Calculated properties

BaMgAuAg in No. 160, neutral V$_\text{Ba}$, 32 atoms per supercell by HSE06 -> DOS near E$_{F}$ (about ±0.4 eV) 0.409 states/eV per atom
Au2Ag in Pnma by vdW-DF-C09 -> DOS near E$_{F}$ (about ±0.4 eV) 0.263 states/eV per atom
Hf2Pt2Se3Te5 in Cm, Sb substituting for Te (site 4 of 5), 20% Sb by LDA -> DOS near E$_{F}$ (about ±0.4 eV) 0.294 states/eV per atom
UPS in No. 129 by MS-PBEl -> DOS near E$_{F}$ (about ±0.4 eV) 1.482 states/eV per atom, spin polarization ratio near the Fermi energy 78.92 %, highest spin magnetic moment among all atomic sites 2.108 Bohr magnetons [measured: ordered moment = 1.6 μB (ZrSiS type, for U)]
WTiSn2S8 in C2/m, neutral H interstitial, 24-atom cell by r²SCAN -> DOS near E$_{F}$ (about ±0.4 eV) 0.351 states/eV per atom
Ni$_{4}$AlGe in No. 26, Tl$_\text{Al}$, substitution level 1/4 by r²SCAN -> DOS near E$_{F}$ (about ±0.4 eV) 0.532 states/eV per atom
Na2TcI6 in R-3, Br substituting for I, 1 in 24 by r2SCAN+rVV10 -> DOS near E$_{F}$ (about ±0.4 eV) 0.825 states/eV per atom
Hf$_{4}$GaC$_{3}$ in No. 194, N$_\text{C}$ (site 2 of 2), substitution level 1/18 by r²SCAN -> DOS near E$_{F}$ (about ±0.4 eV) 0.185 states/eV per atom
WAl$_{5}$ in No. 182 by r2SCAN-L -> DOS near E$_{F}$ (about ±0.4 eV) 0.192 states/eV per atom
HfTi2AlN in Cmcm, neutral B interstitial, 30-atom cell by PBEsol -> DOS near E$_{F}$ (about ±0.4 eV) 0.544 states/eV per atom
Zr3PdAl3Ge2 in P31m by PBEsol -> DOS near E$_{F}$ (about ±0.4 eV) 0.646 states/eV per atom
CaPt$_{2}$Zn in No. 12 by r²SCAN -> DOS near E$_{F}$ (about ±0.4 eV) 0.347 states/eV per atom